DFT results

CsLuSe2 (No. 194), lattice parameters set to CsLuS2 values | PBEsol (remark: without LO-TO splitting) | highest phonon wavenumber at q = 0 (without LO–TO splitting) 216 cm^-1
VTaP2 (P-3m1) | r2SCAN | product of resistivity and electron mean free path along the c direction 17.46 10⁻¹⁶ Ω m²
In4Ni4BiSb3 (No. 215) | PET-OMat-S (machine-learned potential) | polycrystalline shear modulus in the Voigt-Reuss-Hill approximation 30.12 GPa | Hill-averaged Young's modulus 79.93 GPa | highest zone-center phonon frequency of the computed cell 175.5 cm^-1 | ΔE_mix vs. F-43m InNiSb and F-43m InNiBi 3.670 meV per atom | Poisson's ratio (Voigt–Reuss–Hill average) 0.327 | polycrystalline longitudinal elastic wave velocity vl 3.746 km s⁻¹
Sr2HgF6 (No. 71) | TASK | CBM effective mass 1.06 m₀
KNaTl2I4 (No. 10), +3% [100] uniaxial strain, lateral dimensions fixed | evGW@r²SCAN | theoretical minimum direct band gap 4.903 eV
SrCu2F6 (No. 162) | PBEsol | C44 30.86 GPa | largest single-site spin moment (m_max) 0.744 μ_B | Poisson's ratio (Voigt–Reuss–Hill average) 0.426 | polycrystalline longitudinal elastic wave velocity vl 4.456 km s⁻¹ | vt (polycrystal) 1.603 km s⁻¹ | elastic-constant Debye temperature TD 225.4 K
In4NP2Bi (No. 156) | PBEsol | B0 60 GPa
Au5In (No. 189) | PET-MAD-S 1.6 (machine-learned potential) | E_f -0.08 eV atom⁻¹
Sc2ZnIn (P4/mmm), +6.75% shear strain between [100] and [001] | PBEsol | density of states within about 0.2 eV of the Fermi energy 0.776 states/eV per atom | average electron speed at the Fermi level 2.755 10⁵ m/s | elastic strain energy 20.97 meV per atom | shearing stress 4.995 GPa
PdPtNi2GeSi (P4mm) | rVV10 | E_f -0.46 eV atom⁻¹
Ca4TaNbN6 (No. 5) | revTPSS | theoretical minimum direct band gap 1.655 eV
K2HgSiS4 (No. 121) | HSE06 | E_f -0.85 eV atom⁻¹
Ca2SnTe3 (No. 164) | PET-OMat-S (machine-learned potential) | E_f -1.18 eV atom⁻¹
TaNb2Si6 (No. 21) | MACE-MPA-0 (machine-learned potential) | volume 14.6 Å3/atom
ordered Rb0.5Li0.5Cl (No. 129), uniaxial strain ε = +1.6% along [001] | PET-OMat-S (machine-learned potential) | elastic strain energy 0.698 meV per atom | uniaxial normal stress (compression negative) 0.491 GPa
MgInSc2Ni (No. 63) | r²SCAN+rVV10 | density of states within about 0.4 eV of the Fermi energy 0.490 states/eV per atom